Computed values

crystal; symmetry; case; theory; result; lab value
cubic Sc3Al; Pm-3m, cubic; -; SCAN; "density of states within about 0.2 eV of the Fermi level 1.444 states/eV per atom; mean Fermi velocity 2.344 10⁵ m/s"; -
tetragonal SnTe2; I4/mcm, tetragonal; fixed PbTe2 cell; WC; density of states within about 0.2 eV of the Fermi level 0.222 states/eV per atom; -
tetragonal Ti5Fe4Au; P4/mmm, tetragonal; -; SG4; density of states within about 0.2 eV of the Fermi level 0.499 states/eV per atom; -
L12 Fe3Pt; Pm-3m, cubic; -; DFT (PBEsol); "density of states within about 0.2 eV of the Fermi level 1.136 states/eV per atom; mean Fermi velocity 2.985 10⁵ m/s; spin polarisation near the Fermi level -39.86 %; shear modulus (Hill average) 58.70 GPa; Young's modulus (Hill average) 159.1 GPa; largest spin moment on one atom 2.583 μB"; ordered moment 2.7 μB (ordered fcc, for Fe)
hexagonal TaCu2Al; P63/mmc, hexagonal; -; LAK; density of states within about 0.2 eV of the Fermi level 0.241 states/eV per atom; -
rhombohedral Pb4SiC5; R3m, rhombohedral; -; TPSS; density of states within about 0.2 eV of the Fermi level 0.384 states/eV per atom; -
orthorhombic Pt6InGe; Fmmm, orthorhombic; -; BEEF-vdW; density of states within about 0.2 eV of the Fermi level 0.687 states/eV per atom; -
K3OsS4; I4/mmm; on the lattice of Rb3OsS4; DFT (PBEsol); "density of states within about 0.2 eV of the Fermi level 0.728 states/eV per atom; spin polarisation near the Fermi level 38.48 %; largest spin moment on one atom 0.563 μB"; -
monoclinic Co4Cu5Ni; P2/m, monoclinic; ε_[100] = -0.8%, uniaxial; DFT (r2SCAN); "density of states within about 0.2 eV of the Fermi level 0.649 states/eV per atom; spin polarisation near the Fermi level -55.09 %; largest spin moment on one atom 1.920 μB; energy relative to the unstrained cell 0.516 meV/atom; uniaxial stress, positive in tension -1.750 GPa"; -
orthorhombic PtPd3Ni2Si3; Amm2, orthorhombic; (001)-plane biaxial strain: +1.5%; vdW-DF2; density of states within about 0.2 eV of the Fermi level 0.251 states/eV per atom; -
orthorhombic TiNbCo3Al3; Pmm2, orthorhombic; -; PBEsol+SOC; "density of states within about 0.2 eV of the Fermi level 1.030 states/eV per atom; largest spin moment on one atom 1.031 μB; largest orbital moment on one atom, in size 0.052 μB"; -
monoclinic Co6PtNi; C2/m, monoclinic; ε_[100] = +2.4%, uniaxial; DFT (r2SCAN); "density of states within about 0.2 eV of the Fermi level 0.808 states/eV per atom; spin polarisation near the Fermi level -67.05 %; largest spin moment on one atom 2.013 μB"; -
tetragonal ZnO2; I41/amd, tetragonal; -; TASK; density of states within about 0.2 eV of the Fermi level 0.756 states/eV per atom; -
orthorhombic MgZr4N5; Immm, orthorhombic; (001)-plane biaxial strain: +3%; LDA (VWN); density of states within about 0.2 eV of the Fermi level 0.264 states/eV per atom; -
Nb2TaAl; P4/mmm; -; WC; "density of states within about 0.2 eV of the Fermi level 0.651 states/eV per atom; mean Fermi velocity 3.468 10⁵ m/s; shear modulus (Hill average) 67.79 GPa; Young's modulus (Hill average) 179.8 GPa; elastic constant C11 245.4 GPa; elastic constant C12 151.7 GPa"; -
trigonal Ge3S2Te4; P3m1, trigonal; P = 4 GPa; rev-vdW-DF2; density of states within about 0.2 eV of the Fermi level 0.596 states/eV per atom; -
CdO; Fm-3m; -1.5% uniaxial strain along [001]; optB88-vdW; "density of states within about 0.2 eV of the Fermi level 0.219 states/eV per atom; mean Fermi velocity 2.123 10⁵ m/s; energy relative to the unstrained cell 1.348 meV/atom; uniaxial stress, positive in tension -2.078 GPa"; -
SeO2Br2; P4/mmm; on the lattice of TeO2Br2; DFT (PBEsol); density of states within about 0.2 eV of the Fermi level 0.828 states/eV per atom; -
monoclinic HfTaNbWC4; Cm, monoclinic; ε_[001] = -1%, uniaxial; DFT (PBEsol); "density of states within about 0.2 eV of the Fermi level 0.307 states/eV per atom; energy relative to the unstrained cell 1.747 meV/atom; uniaxial stress, positive in tension -5.078 GPa"; -
tetragonal Hf4Ru5Zn; P4/mmm, tetragonal; -; r2SCAN+SOC; density of states within about 0.2 eV of the Fermi level 0.340 states/eV per atom; -
Y8ON; C2; +1.5% biaxial strain in the (010) plane; AM05; density of states within about 0.2 eV of the Fermi level 1.382 states/eV per atom; -
cubic Na2LiNiH6; Fm-3m, cubic; P = 6 GPa; DFT (r2SCAN); density of states within about 0.2 eV of the Fermi level 0.255 states/eV per atom; -
monoclinic TaVSe4; P2/m, monoclinic; -; r2SCAN+D3(BJ); "density of states within about 0.2 eV of the Fermi level 0.359 states/eV per atom; spin polarisation near the Fermi level 52.70 %; largest spin moment on one atom 1.735 μB"; -
tetragonal LaMnSiN; P4/nmm, tetragonal; -; BEEF-vdW; "density of states within about 0.2 eV of the Fermi level 0.430 states/eV per atom; spin polarisation near the Fermi level 21.80 %; largest spin moment on one atom 1.710 μB; magnetocrystalline anisotropy (positive for an easy axis) 0.030 meV/atom; magnetocrystalline anisotropy per volume (positive for an easy axis) 0.306 MJ/m³; orbital moment of the most magnetic element 0.023 μB"; -